DFT results

We ran hybrid DFT (HSE06) on monoclinic K₂Co₃ScF₁₂ (C2/m, no. 12) and found that its theoretical minimum direct band gap is 1.34 eV.